PBEsol predicts that CrTiN₂ (Pm, #6) (on the lattice of CrWN2) has a net magnetization of 0.00 μB/atom.
HSE06 gives Mn₄Co₈ZnIn₃ (Pm3̄m, #221) a net magnetization of 1.77 μB/atom.
PBEsol predicts that Ba3Ta2CrO9 (P-3m1) (+2% uniaxial strain along [0001]) has a net magnetization of 0.13 μB/atom.
r²SCAN gives Rh₂Co₃PtAl₂ (Pmmm, #47) a net magnetization of 0.83 μB/atom.
HSE06 gives MnPd₄Cu₃Ni (Fmm2, #42) (at 6 GPa) a net magnetization of 0.62 μB/atom.
rMS-RPBEl gives MnNi₆Ga (P4/mmm, #123) (-1.6% uniaxial strain along [001]) a net magnetization of 0.76 μB/atom.
BEEF-vdW gives ZrMnGe (I4/mmm) (+1.5% uniaxial strain along [001]) a net magnetization of 0.68 μB/atom.
HSE06 predicts that GdY₃Cu₂O₈ (Amm2, #38) (+2% uniaxial strain along [010]) (remark: doubtful) has a net magnetization of 0.50 μB/atom.